| formula | symmetry | system | method | remark | result |
|---|---|---|---|---|---|
| bare GaAs(110) | - | F atom (bonded to Ga of the surface) of reacted F2 (split into F (on As) and F (on Ga)), coverage 0.74 per nm² | r2SCAN+rVV10 | other products may be lower | adsorbate–substrate bond distance d(F–Ga) 1.77 angstrom; height relative to the topmost heavy atom of the surface before adsorption 1.1 angstrom |
| a-InGaO (In:Ga = 1:2) | - | O atom (bonded to 2 In and 1 Ga at 1.81 to 2.15 Å), pristine, quenched model 6 | LAK on r2SCAN geometries | such values missed their lab check; a learned potential made the glass | ¹⁷O quadrupole coupling C_Q (eQV_zz/h) -3.81 MHz |
| AlN(0001) with 4.0 × 10¹⁴ HF/cm² adsorbed on an initial termination of 75% Al–OH and 25% Al–H₂O | - | in-plane supercell area: 1.00 nm2 | r2SCAN+rVV10 | a rebuilt layer, which a real surface needn't reach; the polar slab has an unscreened field; the starting surface has a lower form | number of broken back bonds per cell 9 |
| diffusion of the Si vacancy along the coincidence interface of Si-terminated CoSi2(111) with two sheets of graphene | - | 3:7 surface unit cell match, twist angle 10.9°, graphene strain 0.1% and 0.1% | rev-vdW-DF2 | the same calculation in r2SCAN missed its lab check; an idealized interface | ΔE_seg (reference: same defect in bulk CoSi₂, negative = segregation favored) -0.60 eV |
| AlF₃ in its bulk form | R-3c | etch reaction AlF3(s) + 2 Htfac(g) → AlF(tfac)2(g) + 2 HF(g) (tfac = trifluoroacetylacetonate) | RPBE//r2SCAN+rVV10 | only r2SCAN+rVV10 has a lab check's verdict | ΔE_rxn per atom removed (overall reaction) 1.36 eV |
| H interstitial near the amorphous Al₂O₃/bixbyite In₂O₃(001) interface | - | site in a-Al₂O₃ at 1.2 Å from interface no. 1, bound to 1 O in the +1 state and to 2 In in the -1 state | HSE06 | one site in one model | total spin magnetisation in charge state +1 0.00 μB; nearest-neighbour distance of the H atom (H–O), q = +1 0.987 angstrom; net atomic charge on the H atom from IAO population analysis, charge state +1 0.37 e |
| baddeleyite (ZrO₂) | - | Y substitutional on Zr (YZr), charge +1, spin 1, about C1 symmetry, nucleus: O with 2 Zr at 2.01 to 2.14 Å and 1 Y at 2.17 Å, 2.83 Å from the atom with the most spin | r2SCAN on HSE06 geometries | a lower, rearranged state exists; in a test radical the isotropic part was over 25% off the all-electron value | isotropic ¹⁷O HFCC -5.14 MHz; electron–nuclear dipolar coupling constant T for ¹⁷O (A∥ = A_iso + 2T) -4.10 MHz |
| Si(110) with a monolayer of H (one on each outermost Si atom) | - | etch step (*Si)Si(OH)3 + H2O(g) → *SiH + Si(OH)4(g) (H2O breaking the last Si-Si back bond; once the site has reacted with 2 H2O), lateral cell size: 1.25 nm² | HSE06-D3(BJ)//r2SCAN+rVV10 | its k-points omit Γ, so the gap may be too wide | theoretical pre-reaction bandgap of the thin slab with surface states 2.50 eV; vacuum-referenced highest occupied eigenvalue of the slab prior to the step -5.47 eV; E_LUMO (slab, before reaction, vs. vacuum) -2.96 eV; theoretical thin-slab energy gap at the reaction saddle point, taking surface states into account 2.49 eV |
| wurtzite GaN with 16.7% In on the cation sublattice | - | Ga₄₀In₈N₄₈ SQS (one configuration), (0001) film strained biaxially by +3%, homogeneous +P to -P or reverse switching through the layered hexagonal structure | PBEsol | not checked against measurements | ferroelectric switching barrier 395.8 meV per formula unit; E_reversed − E_initial (dopants fixed in place) 0.0 meV per formula unit; P_s = ΔP/2 along the c axis 117.7 μC/cm² |
| an extra Rh atom in amorphous sp²-bonded BN | - | Fermi level at mid-gap | r2SCAN | not checked against measurements; the glass is a bond-switching model; no lower charge was tried; the guest binds to a flaw of the glass in some cells | equilibrium charge state 0.00 e |
| CHC(ads) → C2(ads) + H(ads) over Si-precovered (14.4 per nm²) Ru/Si-terminated RuSi(110) of the CsCl type | - | periodic surface cell of 0.97 square nanometres | r2SCAN+rVV10//rev-vdW-DF2 | the same calculation in rev-vdW-DF2 missed its lab check on clean surfaces' barriers; the barrier may be too high, as the path starts above the reactants' lowest state; the surface itself rearranges | coverage-induced shift of the transition-state energy from its clean-surface value, both relative to the gas phase 0.22 eV |
| clean alpha-Al₂O₃ (0001) | - | ordered monolayer of the phosphonic acid C11H26NO3P (R-PO(OH)2 → RPO3H* + H*, R = 11-aminoundecyl, H* on a surface anion), 2.56 molecules/nm², 1 per cell | rev-vdW-DF2 | not checked against measurements; protons moved, so the layer isn't quite the equation's product; includes a rearrangement of the surface | SAM formation energy per molecule vs the unfunctionalized surface and gas-phase precursor (negative if exothermic) -5.15 eV; area-normalised energy of reaction between the uncoated substrate and the vapour (negative when exothermic) -13.2 eV/nm² |
| (101) surface of α-cristobalite SiO₂ with 4.9 Q³ silanols per nm² | - | reaction Zn-O-H* + Ti(OMe)4 → Zn-O-Ti(OMe)3* + MeOH (next cycle's ligand exchange; following O-H* + ZnMe2 → O-ZnMe* + CH4 and then O-ZnMe* + H2O → O-Zn(OH)* + CH4; the grafted Zn is bonded to one O and one OH of the surface), computational cell spanning 1.63 nm^2 | r2SCAN+rVV10 | - | position of the slab's highest filled level on the vacuum scale prior to the reaction step -7.45 eV; pre-reaction slab LUMO (vs. vacuum) -1.85 eV; outward dipole change Δμ per cell (TS − initial surface) 0.79 e Å |
| h-BN | P6₃/mmc, #194 | vacancy–C complex (VB–CB), at the measured lattice, charge 0, spin 1, about Cs symmetry, nucleus: N with 3 B at 1.44 to 1.46 Å, 2.39 Å from the atom with the most spin | PBEsol on HSE06 geometries | not fully relaxed | ¹⁴N Fermi contact hyperfine constant 6.14 MHz; dipolar hyperfine coupling T of ¹⁴N (A∥ = A_iso + 2T) 1.38 MHz; N↑ − N↓ in the atom's Voronoi cell 0.044 electrons |
| a-In–Ga–Zn–O with cation ratio In:Ga:Zn = 3:2:1 | - | O atom (bonded to 3 In and 1 Ga; 2.80 Å from the defect) at an O vacancy with two H 2.1 and 4.1 Å away (charge +2; as one H on metal and a hydroxyl; the missing O was bonded to 1 In and 2 Ga; the metals nearest to the vacant site are Ga at 2.4 Å, In at 2.5 Å, Ga at 2.6 Å, In at 3.2 Å and In at 3.3 Å) | LAK on r2SCAN geometries | such values missed their lab check; a learned potential made the glass; the sign means little, as η is near 1 | ¹⁷O quadrupole coupling C_Q (eQV_zz/h) 1.33 MHz |
| CH₃NCH₂/D0_23-ZrAl₃(110) (Al-terminated) | - | - | optB88-vdW//rev-vdW-DF2 | the same calculation in rev-vdW-DF2 missed its lab check on binding energies | G_ads (harmonic), 10 Pa, 200 °C -0.27 eV; G_ads (harmonic), 10 Pa, 300 °C 0.01 eV; G_ads (harmonic), 10 Pa, 400 °C 0.29 eV |
| the transition state of the gas-phase abstraction Nb((CH3)3CN)(N(CH3)2)3 + OH → Nb(CH3C(CH2)(CH3)N)(N(CH3)2)3 + H2O | - | doublet path | ωB97X-D3(BJ) | - | breaking carbon–hydrogen bond distance 1.23 angstrom; Mayer bond order (MBO) of the C–H bond being broken 0.67; O-H distance (forming bond) 1.31 angstrom; O–H Mayer bond order (forming bond) 0.39 |
| TiSi2 | Fddd | free-standing 3.09 nm thick (010) film, with a the shortest axis and c the longest, 45 atomic layers, both faces Si-terminated and cut 0.72 Å above the next Ti layer, 300 K, current along [100] | PBEsol on rescaled r2SCAN geometries | not checked against measurements | ballistic conductance per unit width for a Fermi level shift of -0.2 eV 26.3 G₀/nm; ballistic conductance per unit width for a Fermi level shift of -0.1 eV 25.8 G₀/nm; ballistic conductance per unit width for a Fermi level shift of +0.1 eV 21.4 G₀/nm; ballistic conductance per unit width for a Fermi level shift of +0.2 eV 18.9 G₀/nm |
| stack of two WSSe monolayers with opposing dipoles (Se-W-S/S-W-Se) in the AbA BcB arrangement | - | 8 GPa pressure applied perpendicular to the layers, first letter is the lowest site, anion sites in capitals | r2SCAN+rVV10 | not checked against measurements | vertical separation between the closest atomic planes of neighboring layers 2.591 angstrom; electrostatic potential jump from the vacuum below to the vacuum above -156.9 mV; rigid-layer shear (C) mode frequency 29.8 1/cm; ω_LBM (rigid layers) 54.6 1/cm; energy difference between the two topmost valence bands at K 174 meV; atom-averaged electrostatic potential of the upper layer minus that of the lower layer -155.8 mV |
| Ni(CO) adsorbed on Al-terminated NiAl(100) | - | - | RPBE//rev-vdW-DF2 | the same calculation in rev-vdW-DF2 missed its lab check | formation energy (reference phases: Ni(s), CH₄(g), H₂O(g), H₂(g)) 0.65 eV |
| rutile GeO2 | P42/mnm | interstitial Mn, with the pure elements as reservoirs | rev-vdW-DF2 with HSE06 band edges | a lower state may be missing; an unsure finite-size correction; not checked against measurements | defect formation enthalpy with the Fermi energy at midgap 1.41 eV; q minimizing the formation energy E_f(q) at E_F = E_g/2 above the VBM 3 e |
| ZnGaInO₄ | P2/m, #10 | vacancy–W complex (VIn–WIn), Ga and Zn ordered in rows, charge -1, spin 1/2, on the In site with 6 O at a mean 2.19 Å and the In site with 6 O at a mean 2.19 Å, about C1 symmetry, nucleus: Ga with 5 O at 1.87 to 2.17 Å, 3.57 Å from the atom with the most spin | r2SCAN on HSE06 geometries | sensitive to the k-mesh | C_Q(⁶⁹Ga) 14.6 MHz; N↑ − N↓ in the atom's Voronoi cell 0.006 electrons |
| A-La₂O₃ | - | Bi substitutional on La (BiLa), q = 0 | r2SCAN | - | atoms-in-molecules (AIM) charge of one oxygen atom 2.2 Å from the defect's center -1.33 e; 3-atom average of the O net atomic charge (Bader) at 2.3 Å from the defect center -1.34 e; 3-atom average of the O net atomic charge (Bader) at 3.0 Å from the defect center -1.42 e; 3-atom average of the La net atomic charge (Bader) at 3.8 Å from the defect center 2.10 e; atoms-in-molecules (AIM) charge of one oxygen atom 3.8 Å from the defect's center -1.37 e; 4-atom average of the La net atomic charge (Bader) at 3.9 Å from the defect center 2.09 e |
| O-covered Ir(111) (0.25 ML, fcc sites, 2×2) | - | C atom (bonded to 2 H and 2 C; one of 5 alike) of intact adsorbed (1,5-cyclooctadiene)(ethylcyclopentadienyl)iridium, coverage = 0.98/nm2 | r2SCAN on r2SCAN+rVV10 geometries | - | ground-state QTAIM charge of C 0.03 e; CLS_max − CLS_min for C 1s over like atoms (initial state) 0.74 eV |